{"compound": "PbI2", "space_group": "Pnnm", "method": "r²SCAN+rVV10", "binding energy of the indirect exciton with lattice screening [eV]": 0.0312, "binding energy of the lowest excitonic state corrected for screening by lattice polarisation [eV]": 0.0312, "ground-state exciton radius with lattice screening [angstrom]": 15.5, "phonon energy at which the cumulative ionic screening reaches 90% of its total [meV]": 16, "relative reduction in the lowest exciton's binding energy due to phonon screening [%]": 64}
{"compound": "NaLi4InO4", "space_group": "P2/m, no. 10", "method": "r²SCAN+rVV10", "binding energy of the indirect exciton with lattice screening [eV]": 0.2057, "binding energy of the lowest excitonic state corrected for screening by lattice polarisation [eV]": 0.2057, "ground-state exciton radius with lattice screening [angstrom]": 4.8, "relative reduction in the lowest exciton's binding energy due to phonon screening [%]": 62, "phonon energy at which the cumulative ionic screening reaches 90% of its total [meV]": 86}